Computed values

At the optB86b-vdW on r2SCAN geometries level, vacancy-mediated migration of Sb in Pd2Si (dipalladium silicide) [P-62m] (on Pd's site, paired with a vacancy of Pd, rich limits set by the pure elements or spontaneous vacancies, ignoring other compounds) (remark: the same calculation in r2SCAN missed its lab check; the whole cell distorts, so it may depend on the cell's size; an upper bound; diffusion in real samples may be far faster) shows a Pd-rich activation energy for diffusion via equilibrium vacancies of 2.43 eV and a Si-rich activation energy for diffusion via equilibrium vacancies of 1.42 eV.

At the optB86b-vdW on r2SCAN geometries level, vacancy-mediated migration of Sn in MoC (molybdenum monocarbide) [P-6m2] (on C's site, paired with a vacancy of C) (remark: not checked against measurements; an upper bound; activation energies built on it missed their lab check) shows an E_m in the (001) plane of 2.81 eV, an upper bound on the barrier to 3D long-range migration, E_m of 4.70 eV and an energy of the highest solute–vacancy exchange transition state above the lowest-energy solute–vacancy pair of 2.71 eV.

At the r2SCAN on r2SCAN+rVV10 geometries level, intact adsorbed ClF3 on Si(100)-2×1 surface saturated with H–Si–Si–OH dimers, all oriented the same way within a row (coverage 0.85 per nm²) (remark: the surface is metastable, as it has a lower form; at best metastable, as a reacted form is lower) shows a vacuum level (VL) shift due to the adsorbate, referenced to the adsorbate-free surface of 0.59 eV.

According to RPBE on r2SCAN geometries, vacancy-mediated migration of Fe in TaSi2 (tantalum disilicide) [P6222] (on Ta's site, paired with a vacancy of Ta) has a μ(Fe) at the transition state of 0.28 μB.

According to r²SCAN, the 11 O atoms (those within 4 Å of the defect) at an O vacancy (charge +2; the missing O was bonded to 2 Ga and 1 Zn; nearest metals Ga at 1.8 Å, Zn at 1.9 Å, Ga at 2.7 Å, Ga at 2.7 Å and Ga at 3.4 Å) in amorphous In-Ga-Zn-O (In:Ga:Zn = 2:1:1) (remark: not checked against measurements; a learned potential made the glass; without the cell's charged background, about 0.2 eV higher per unit of positive charge) has an average initial-state O 1s BE shift vs. the same atoms in the defect-free cell of 0.12 eV.

According to HSE, Ga on Mg's site next to interstitial H in MgO [Fm-3m] (charge -1, spin 1/2, about C3v symmetry, nucleus: O with 5 Mg at 1.94 to 2.24 Å and 1 H at 2.08 Å, 2.29 Å from the atom with the most spin, mean of 3 alike) (remark: this charge is never the stable one) has a ¹⁷O Fermi contact term of -13.1 MHz, an anisotropic ¹⁷O hyperfine coupling constant b (A∥ = a + 2b) of -5.25 MHz, a nuclear quadrupole coupling constant of ¹⁷O of 2.07 MHz, a quadrupolar asymmetry parameter η_Q of 0.06, a spin density integrated over the atom's Voronoi cell of 0.030 electrons and a site-projected net spin of s character (PAW sphere) of 0.002 electrons.

At the r2SCAN+rVV10 level, a Bi substitutional on Se (Bi_{Se}) in ordered GeSe0.75S0.25 [P-1] (an ordered alloy, on the 2i site with 3 Ge neighbours at a mean 2.57 Å) shows an unpaired-spin count for q = 0 of 1, an unpaired-spin count for q = -1 of 0.0 and a Bi local moment for q = 0 (PAW sphere) of 0.27 μB.

According to harmonic transition-state theory on rev-vdW-DF2, the reaction IrCl* → Ir* + Cl* on Al/Ir-terminated IrAl(110) precovered with 6.8 Al(CH3) per nm² (1.02 nm² cell) (remark: this method missed its lab check on clean surfaces' barriers; the layer rearranges into a higher form than its reference, and a lower one may exist; an adsorbed state may be short-lived; only an estimate, as no saddle converged) has a log10 k_b (s⁻¹ per site, unit coverages) at 300 °C of 11.4.

At the DD-RSH-CAM level, interstitial Mn in GaAlSb2 [P-4m2] (an ordered alloy) (remark: a lower state may be missing; this method missed its lab check on levels) shows a zero-phonon line (ZPL) for hole capture at q = +1 of 0.71 eV, a relaxation energy for hole capture in charge state +1 of 0.06 eV, a photoluminescence peak energy for radiative recombination of a valence-band hole with the defect in charge state +1 of 0.66 eV and a luminescence band width at 300 K for capture of a hole by the defect with charge +1 of 0.13 eV.

At the rev-vdW-DF2 level, the band of the antisymmetric W-F stretch of F bonded to Ru and W (the higher in wavenumber of 2 such; one mode per cell) at the reacting site after the step WF6 → WF5* + F* on adsorbate-free Ru(0001) (1.0 nm² cell) (remark: the product may have lower forms) shows an average length of the stretching bonds of 1.996 Å.

According to B3LYP-D4/C-PCM, the fourth transition state in the aqueous cleavage of the Si-N bond of SiF3-N(SiH3)2 (a cluster model of silicon nitride) by F⁻ (1 further explicit water, etchant at 1 mol/L, associative path; at this point: Si-N breaks) has a length of the Si–N bond to the leaving group of 2.542 Å and an imaginary-mode frequency ν_i (magnitude) of 85 1/cm.

According to LAK on r2SCAN geometries, an O atom (bonded to 2 Ga and 1 Zn at 1.80 to 2.37 Å) in amorphous In-Ga-Zn oxide (In:Ga:Zn = 2:3:1) (defect-free, quenched sample 3) (remark: such values missed their lab check; a learned potential made the glass; the sign means little, as η is near 1) has a C_Q(¹⁷O) of -3.28 MHz.

At the r²SCAN level, the complex formed by a Sc substitutional on Hf and a Lu substitutional on Hf (Sc_{Hf}–Lu_{Hf}) in monoclinic hafnium(IV) oxide [P21/c] (in its lowest form at each charge) (remark: the pair may not be bound; not checked against measurements) shows a relaxation volume of the defect with charge -2, electron chemical potential at the VBM of 7.3 Å^3, a relaxation volume in charge state -2 with the Fermi level at the conduction band minimum of 5.5 Å^3, a change in formation energy per unit tensile biaxial strain in the (001) plane for charge state -2 with the Fermi level at the valence band maximum of -155 meV/% and a strain coefficient of the formation energy for uniaxial stress along [100], tension positive, charge state q = -2, E_F = VBM of -116 meV/%.

According to r²SCAN, an In atom (with a share of the trapped electrons; neighbours O at 2.14, 2.22, 2.22 and 2.29 Å; nearest metal In at 3.04 Å; 1.91 Å from the defect) at an O vacancy (charge 0; the missing O was bonded to 4 In; nearest metals In at 1.9 Å, In at 2.0 Å, In at 2.4 Å, In at 2.5 Å and In at 3.6 Å) in In2O3 with an amorphous structure (remark: such values missed their lab check, which had only other elements; a learned potential made the glass; it may ionize in a larger cell) has a ¹¹⁵In quadrupolar coupling constant C_Q of -252 MHz and a η_Q of 0.64.

According to RPBE at r2SCAN's lattice, the complex formed by an O substitutional on C and a C antisite on the Si site (O_{C}–C_{Si}) in 4H-carborundum (4H polytype, charge +1, Cs symmetry, local vibrational mode: the 3rd highest of 3, mostly of atoms other than the defect's C and O, in a phonon gap) (remark: its lab check passed, but had no case like this) has a harmonic vibrational wavenumber of 696 1/cm.

According to PBEsol on HSE06 geometries, the complex formed by a Sr substitutional on Zr and a C substitutional on O (Sr_{Zr}–C_{O}) in baddeleyite (zirconium(IV) oxide) (charge +1, spin 1/2, on the O site with 3 Zr at a mean 2.09 Å, about C1 symmetry, nucleus: O with 4 Zr at 2.13 to 2.28 Å, 3.09 Å from the atom with the most spin) (remark: this charge is never the stable one) has a ¹⁷O Fermi contact term of -4.02 MHz, an anisotropic ¹⁷O hyperfine coupling constant b (A∥ = a + 2b) of -4.67 MHz, a nuclear quadrupole coupling constant of ¹⁷O of 0.39 MHz and a spin density integrated over the atom's Voronoi cell of 0.036 electrons.